First-principles data

crystal, system, theory, remark, "Arrhenius activation energy Ea with the adsorbed state as initial state, T = 250 °C [eV]", log10 of the forward rate constant from the adsorbed state (s⁻¹) at 250 °C, log10(k_−1/s⁻¹) for the reverse step at 250 °C, "log10 of the one-way (forward) rate per site in s⁻¹ at 250 °C, with no reverse reaction"
"methylated amorphous SiO2 (a model of SiOCH), with 2.8 Si-CH3 and 1.4 OH per nm²", "reaction C-H* + RuO4 → C-(RuO4·H)* at a full inhibitor layer of acetic acid (bound by AcOH + OH* → C2H3O2* + H2O; 0.7 per nm²), 1.45 nm² cell, gas at 10 Pa", transition-state theory on HSE06-D3(BJ)//r²SCAN+rVV10, not checked against measurements; one patch of a glass that a learned potential made; the slab may have a lower form; with estimated vibrations, 1.16, 0.6, -8.0, -5.1